Calculated properties

RuO4 adsorbed on freestanding graphene, not dissociated, surface concentration 0.77E14 cm-2 by r2SCAN+rVV10 => smallest interatomic distance between non-bonded adsorbate Ru and surface C atoms 3.55 Å, largest Δd(Ru-O) on adsorption 0.013 Å